Computed values

isolated neutral Ti–Rh atom pair, lowest electronic state found, head-on collision, vs. center-of-mass energy | scalar-relativistic r²SCAN (remark: not checked against measurements; r2SCAN's free Ti atom has a configuration that isn't the lowest in CCSD(T)) | minimum interatomic separation R_min in a collision at 1 eV 1.523 Å | minimum interatomic separation R_min in a collision at 3 eV 1.478 Å | minimum interatomic separation R_min in a collision at 10 eV 1.373 Å | minimum interatomic separation R_min in a collision at 30 eV 1.219 Å | minimum interatomic separation R_min in a collision at 100 eV 1.003 Å
polar orthorhombic (Pca21) ZrO2 with Ge on 6.25% of the cation sites, single-domain (111) epitaxial film at +1% in-plane biaxial strain, single Zr30Ge2O64 SQS, 1 ∥ long axis, 3 ∥ polarization defined relative to the fluorite phase | DFT (r2SCAN) (remark: not checked against measurements) | piezoelectric tensor element e33 -1.88 C/m2 | piezoelectric tensor element e31 -2.89 C/m2 | piezoelectric tensor element e32 -2.14 C/m2 | piezoelectric tensor element e15 -0.54 C/m2 | piezoelectric tensor element e24 0.97 C/m2
atomic Cl adsorbed on Co/Si-terminated CoSi(100) precovered with 15.4 Si per nm², 1.17 nm² cell | rev-vdW-DF2 (remark: the surface itself rearranges; the layer rearranges into a higher form than its reference, and a lower one may exist) | shortest Cl–Si bond length between adsorbate and surface 2.09 Å
α-PbO2-type TiO2 supercell (16 formula units) containing 1 Mg_Ti and 2 F_O substitutional defects, lowest-energy configuration found, zero stress | r²SCAN+rVV10 (remark: this method missed its lab check; these methods wrongly put other TiO2 phases below rutile; the α-PbO2-type cell's phonons weren't tested) | E − E_rutile -17.8 meV per formula unit